Simulation summary

With r²SCAN+rVV10, we obtain for NiFe(CN2)2 [P-6m2] a net spin moment of 0.00 μB per atom.
With DFT (r2SCAN), we obtain for As [Pmmn] a crystallographic density Dx of 5.21 g/cm3, a ΔE vs. competing phases of 55 meV atom⁻¹, a cohesive energy per atom of 2.82 eV per atom and a density of states at the Fermi level of 0.12 per eV per atom. Measurements on As (R-3m) find a cohesive energy of 2.96 eV per atom. Measurements on As (rhombohedral, R-3m) find a density of 5780 kg/m³.
With DFT (r2SCAN), we obtain for CrO3 [Ama2, orthorhombic] a crystallographic density Dx of 2.82 g/cm3 and a cohesive energy per atom of 4.64 eV per atom. When CrO3 (Ama2) is measured, the density is 2.82 g/cm³ (single crystal, X-ray density, X-ray diffraction) and the cohesive energy is 1733.6 kJ/mol (298 K).
Calculations on RbRhF4 [C2/c, monoclinic] with DFT (r2SCAN) yield a crystallographic density Dx of 4.87 g/cm3 and a cohesive energy per atom of 3.89 eV per atom.
With DFT (r2SCAN), we obtain for Cs2AgF5 [P4/mmm, tetragonal] a largest local moment of 0.27 Bohr magnetons, a spontaneous magnetization of 0.00 T, an absolute spin polarisation at the Fermi level of 100 % and an energy by which FM order is favored over the best competing order of 6 meV per magnetic atom.
Calculations on LiAlS2 [Pna2_1, orthorhombic] with an optimally tuned hybrid yield a calculated band gap Eg of 6.46 eV.
With r²SCAN+U+rVV10, we obtain for MnBr2 [I-42d, tetragonal] a crystallographic density Dx of 3.86 g/cm3. Measurements on MnBr2 (CdI2 type, P-3m1) find a density of 4.385 g/cm³ (298 K, pycnometry in toluene).
Calculations on Al3BC3 [P6_3, hexagonal] with DFT (r2SCAN) yield a formation energy per atom of -0.15 eV per atom.
Calculations on V2O5 [Fdd2, orthorhombic] with DFT (r2SCAN) yield a crystallographic density Dx of 2.35 g/cm3 and a cohesive energy per atom of 5.79 eV per atom. In experiments on V2O5 (Pmmn), the cohesive energy is 5.56 eV per atom. In experiments on V2O5 (orthorhombic, Pmmn), the density is 3.35 g/cm³ (theoretical density).
Calculations on RaAl2O4 [I-4, tetragonal] with DFT (r2SCAN) yield a formation energy per atom of -3.23 eV per atom.
With DFT (r2SCAN), we obtain for TbMnSi [P4/nmm, tetragonal] a crystallographic density Dx of 6.91 g/cm3, a ΔE vs. competing phases of -14 meV atom⁻¹ and a density of states at the Fermi level of 0.41 per eV per atom.
With DFT (r2SCAN), we obtain for Pt8B [Fm-3m, cubic] a formation energy per atom of -0.04 eV per atom.
Calculations on CsK2FeO4 [I-42m, tetragonal] with r²SCAN+U (remark: the magnetic order is undecided) yield a net spin moment of 0.00 μB per atom.
Calculations on Nb5Ge3 [I4/mcm, tetragonal] with DFT (r2SCAN) yield an elastic shear modulus of 102 GPa and an E-modulus of 260 GPa.
With hybrid DFT (HSE06), we obtain for Cs2MnPdCl6 [R-3m, rhombohedral] an Eg^HSE06 of 2.12 eV.
Calculations on Ti2CoCu3Al2 [Pn-3m, cubic] with DFT-PBE yield a formation energy per atom of -0.36 eV per atom.
Calculations on BeCN2 [Pbcm, orthorhombic] with derived from r²SCAN and from AFQMC on cohesion (with the RPA's size correction) yield a volumetric cohesive energy from auxiliary-field quantum Monte Carlo of 0.618 eV/Å³.
With PBE0, we obtain for Mn2FeAsO6 [R3, rhombohedral] a calculated band gap Eg of 3.28 eV.
With hybrid DFT (HSE06), we obtain for Si5O7(BO3)2 [P-6, hexagonal] a calculated band gap Eg of 7.53 eV.
With DFT-PBE, we obtain for NbMoB4 [P6/mmm, hexagonal] a formation energy per atom of -0.51 eV per atom.
With PBE+D3, we obtain for BiAsBr5Cl [P-1, triclinic] a formation energy per atom of -0.63 eV per atom.
With r²SCAN+rVV10, we obtain for ZrTiF6 [R-3, rhombohedral] a net spin moment of 0.25 μB per atom.
Calculations on Cs2HgSnTe4 [I-42m, tetragonal] with the RPA on the volume (on PBEsol's orbitals) yield a volume in the random-phase approximation of 38.56 A^3/atom.
Calculations on BaIr4B4 [P4_2/n, tetragonal] with DFT-PBEsol yield a crystallographic density Dx of 13.27 g/cm3 and a density of states at the Fermi level of 0.52 per eV per atom.